Calculated properties

[GGA-PBE] tetragonal lithium tetrathiophosphate (I-42m), (110) biaxial strain, ε = -0.75% (remark: doubtful): me* = 1.14 m0
[GGA-PBE] tetragonal ordered Sc0.6In0.4N (I4/mmm), +2.25% [001] uniaxial strain: me* = 0.30 m0
[rev-vdW-DF2] trigonal MgBaNa2PNO8 (P3), +1.2% [11-20] uniaxial strain: me* = 0.57 m0
[GGA-PBEsol] CsRbPb2I6 (P4/mmm): me* = 0.15 m0
[GGA-PBE] orthorhombic ordered Ta0.25Nb0.75N (Pmm2): me* = 0.48 m0
[GGA-PBE] rhombohedral Al3LuO6 (R3): me* = 0.38 m0
[PBE+D3(BJ)] trigonal Al2MgSiO6 (P-3m1), (0001) biaxial strain, ε = +1.5%: me* = 0.46 m0
[LAK] 2H delafossite CuAlO2, at 3 GPa: me* = 0.72 m0
[optB86b-vdW] PbCaTi2O6 (P4/mmm): me* = 0.62 m0
[PBE+D3(BJ)] trigonal Sn2TiS6 (P-3m1): me* = 0.98 m0
[GGA-PBEsol] rock salt magnesium monosulfide, biaxially strained by +2.25% in the (111) plane, cell otherwise fixed: me* = 0.34 m0
[PBE+D3] orthorhombic Hg4PbS5 (Imm2), (100) biaxial strain, ε = -1%: me* = 0.53 m0
[PBE+D3(BJ)] rhombohedral Al2GaInO6 (R3), (0001) biaxial strain, ε = -3.6%: me* = 0.33 m0
[PBE+D3(BJ)] clinoenstatite (magnesium metasilicate) (P21/c): me* = 0.43 m0
[GGA-PBE] orthorhombic Hf2MgO5 (Cmcm): me* = 1.57 m0
[PBE+D3(BJ)] monoclinic ordered Ge1.5Si1.5N4 (Pm), (001) biaxial strain, ε = -1%: me* = 0.37 m0
[AM05] tetragonal SnZrBa2O6 (P4/mmm): me* = 0.31 m0
[GGA-PBE] trigonal ordered Ga0.5Al0.5As (P3m1), biaxially strained by +3.6% in the (0001) plane, cell otherwise fixed: me* = 0.03 m0
[GGA-PBE] monoclinic MgNaBO3 (C2/c), +1% [100] uniaxial strain: me* = 0.46 m0
[GGA-PBEsol] trigonal Ni2MgO3 (P-3m1), (0001) biaxial strain, ε = -1% (remark: doubtful: the gap is so narrow that the bands may be inverted): me* = 1.05 m0
[GGA-PBEsol] monoclinic Mg2GeSiN4 (P21), (010) biaxial strain, ε = -1%: me* = 0.31 m0
[optB86b-vdW] tetragonal ScSi2TaO8 (I-4m2), +1% [001] uniaxial strain: me* = 1.75 m0
[GGA-PBE] cubic perovskite strontium zirconium oxide, at 7.5 GPa: me* = 0.49 m0
[r²SCAN] monoclinic ordered Sn0.5Si0.5O2 (P2), -1% [010] uniaxial strain: me* = 0.48 m0
[r²SCAN] CuMnO2 (P-1), at 3 GPa: me* = 0.98 m0
[GGA-PBEsol] In2Ge2O7 (Fd-3m), +1.2% biaxial strain in the (001) plane: me* = 0.17 m0
[GGA-PBE] tetragonal ordered Hf0.5Ti0.5S2 (I41/amd): me* = 0.76 m0
[GGA-PBEsol] hexagonal PbSi2C3 (P63mc), (11-20) biaxial strain, ε = +1.5% (remark: doubtful: the gap is so narrow that the bands may be inverted): me* = 0.60 m0
[PBEsol+D3(BJ)] monoclinic CuCsH4SO5 (Cm): me* = 1.04 m0
[RPBE] tetragonal HfAl2PbO6 (P4/mmm), at 2 GPa: me* = 0.51 m0
[PBE+D3(BJ)] rhombohedral Mg2AsI (R3m): me* = 0.16 m0
[SCAN] theta-aluminium oxide, (001) biaxial strain, ε = -0.8%: me* = 0.39 m0